Computed values

DFT (LDA) predicts that MgHe2TiF6 (Fm-3m) has an ε(0) of 6.2. r²SCAN+D4 predicts that Na3TeF (Pm-3m) has an ε(0) of 9.1. DFT-PBEsol gives Zn3MoN4 (Pmn21) (-1% biaxial strain in the (001) plane) an ε(0) of 14.4. DFT-PBEsol predicts that Cs3RbTlBr5 (P1) has an ε(0) of 8.4. DFT-PBEsol gives Cs2KLa3Te6 (C2/m) an ε(0) of 13.3. DFT-r2SCAN gives 6H-carborundum ((10-10) in-plane biaxial strain of +1%) an ε(0) of 10.0. In the lab, unstrained SiC (6H, P63mc) shows a static permittivity of 9.7. DFT-PBEsol predicts that NaK2Cl3 (I4/mmm) has an ε(0) of 11.7. DFT-PBEsol predicts that CdB2SiO6 (R-3) (in the unit cell of CdB2GeO6) has an ε(0) of 11.1. DFT-r2SCAN predicts that InAl4Sb5 (I-4) (in the unit cell of GaAl4Sb5) has an ε(0) of 12.0. DFT-r2SCAN predicts that InAl3Sb4 (Pmm2) (+1.6% uniaxial strain along [100], other dimensions held) has an ε(0) of 12.9. DFT-PBEsol gives RbNaGe2H6 (Pm) (in the unit cell of KNaGe2H6) an ε(0) of 10.5. DFT (LDA) predicts that B2PAs (P-4m2) (16 GPa) (remark: doubtful) has an ε(0) of 9.7. DFT-r2SCAN predicts that Mg2Cd3SSe4 (R3m) ((0001) in-plane biaxial strain of -0.75%) has an ε(0) of 8.3. DFT-r2SCAN predicts that monoclinic zirconium(IV) molybdate (C2/c) ([100] axis strained uniaxially by +2%) has an ε(0) of 14.1. r²SCAN+D4 gives Li2AgBiS4 (I-42m) (remark: doubtful) an ε(0) of 12.0. DFT-PBEsol gives LiK2BiBr6 (R3) an ε(0) of 15.0.